Computed values

amorphous In2O3, In atom (bonded to 5 O; 3.87 Å from the defect) at an O vacancy (charge +2; the missing O was bonded to 4 In; nearest metals In at 2.2 Å, In at 2.5 Å, In at 2.9 Å, In at 3.0 Å and In at 3.6 Å) / HSE06 on r2SCAN geometries (remark: such values missed their lab check, which had only other elements; a learned potential made the glass) / ¹¹⁵In C_Q 277 MHz
Ru monomer on Cu(111) with a quarter of the first-layer atoms replaced by Pd / transition-state theory on r2SCAN+rVV10 (remark: not checked against measurements; the added element's arrangement is assumed) / hopping rate per path in the easiest direction at 25 °C 3e+08 s⁻¹ / hopping rate per path in the easiest direction at 100 °C 1.7e+09 s⁻¹ / hopping rate per path in the easiest direction at 250 °C 1.2e+10 s⁻¹ / hopping rate per path in the easiest direction at 400 °C 3.5e+10 s⁻¹
ferroelectric orthorhombic ZrO<sub>2</sub>, N dopant on an O site (N<sub>O</sub>), at the 4a Wyckoff position with 3 Zr + 1 O neighbours, average distance 2.23 Å / DD-RSH-CAM (remark: a charge may not be stable; this method missed its lab check on levels) / zero-phonon energy for electron capture at a centre of charge 0 3.60 eV / lattice relaxation energy for electron capture by the 0 charge state 1.28 eV / mean phonon energy E<sub>ph</sub> for capture of an electron by the 0 charge state 56 meV / lower limit on the Huang–Rhys factor for electron capture by a center of charge 0 23.0 / classical electron capture barrier ΔE<sub>b</sub> (initial charge 0) 1.05 eV / emission peak energy for radiative electron capture in charge state 0 2.32 eV
an isolated pair of neutral K and Os atoms, lowest electronic state found, relative to the separate atoms / scalar-relativistic Hartree-Fock (remark: not checked against measurements; lacks spin-orbit coupling, which matters here) / pair interaction energy at an interatomic distance of 1.6 Å 14.03 eV / pair interaction energy at an interatomic distance of 1.8 Å 7.441 eV / pair interaction energy at an interatomic distance of 2 Å 4.125 eV / pair interaction energy at an interatomic distance of 2.2 Å 2.407 eV / pair interaction energy at an interatomic distance of 2.4 Å 1.422 eV
Mg-doped wurtzite BeO with Mg on 8.33% of cation sites, zero stress, one Be<sub>44</sub>Mg<sub>4</sub>O<sub>48</sub> special quasirandom structure (SQS) / PBEsol (remark: not checked against measurements) / clamped static relative permittivity perpendicular to the c axis 7.17 / ε<sub>∥</sub>(0) for E ∥ c at fixed strain 8.21 / ε∞ (E ⊥ c) 3.12 / optical dielectric constant along the c-axis 3.18
H interstitial in amorphous Ga-Zn-O (Ga:Zn = 1:5), E<sub>F</sub> at the CBM, referenced to ½H<sub>2</sub> / HSE06 (relaxed in HSE06) (remark: a learned potential made the glass; the activation energy is too high, to judge by measurements) / sample-to-sample standard deviation of the sum of the lowest formation energy and the long-range migration barrier, charge state +1 0.07 eV
the reaction Ru(PF3)2* → Ru(PF3)* + PF3* on Al-terminated RuAl(100) / harmonic transition-state theory on r2SCAN+rVV10//rev-vdW-DF2 (remark: the same calculation in rev-vdW-DF2 missed its lab check on barriers; an adsorbate has partly split) / log10 of the backward rate constant in site⁻¹ s⁻¹ at 300 °C and unit coverages 1.7
CH2CCCHCHCHCC adsorbed on Al/Ir-terminated IrAl(110) / rev-vdW-DF2 (remark: this method missed its lab check) / formation energy relative to CH<sub>4</sub>(g) and H<sub>2</sub>(g) 9.82 eV
wz-GaN:Mg,Si with 4.17% Mg and 4.17% Si as percentages of all cation sites, fully relaxed, one Ga<sub>44</sub>Mg<sub>2</sub>Si<sub>2</sub>N<sub>48</sub> SQS, uniform switching through the layered hexagonal (P6_3/mmc) structure / PBEsol (remark: not checked against measurements) / energy barrier for polarization reversal 450.0 meV per formula unit / end-point energy difference of the switching path (final minus initial) at fixed dopant arrangement 0.5 meV per formula unit / P<sub>s</sub> along c (ΔP/2) 134.1 μC cm⁻²
amorphous In-Ga-Zn-O (In:Ga:Zn = 1:3:6), Zn atom (bonded to 4 O; 3.80 Å from the defect) at interstitial H (charge -1; as H on metal; nearest metals Ga at 1.6 Å, Zn at 2.0 Å, Zn at 2.1 Å, Zn at 3.2 Å and Zn at 3.3 Å) / r2SCAN (remark: such values missed their lab check; a learned potential made the glass; usually not the lowest form at this charge) / ⁶⁷Zn quadrupolar coupling constant C_Q 16.5 MHz / asymmetry parameter η of the electric field gradient tensor 0.40
layer of adsorbed C<sub>6</sub>H<sub>6</sub> on the Al-terminated γ-TiAl(110) slab, supercell area of 1.83 nm² / optB88-vdW//rev-vdW-DF2 (remark: not checked against measurements; at best metastable in rev-vdW-DF2; a forced packing, past saturation; the program warned about an electronic state) / E<sub>ads</sub> per adsorbate at 4.4 nm⁻² (average, negative = bound) 1.31 eV
free pair of neutral scandium and niobium atoms, lowest potential curve found, separated-atom asymptote set to zero / scalar-relativistic CCSD(T) (remark: not checked against measurements) / pair interaction energy at an interatomic distance of 0.9 Å 187.6 eV / pair interaction energy at an interatomic distance of 1 Å 118.2 eV / pair interaction energy at an interatomic distance of 1.1 Å 74.53 eV / pair interaction energy at an interatomic distance of 1.2 Å 46.80 eV / pair interaction energy at an interatomic distance of 1.3 Å 28.68 eV / pair interaction energy at an interatomic distance of 1.4 Å 16.84 eV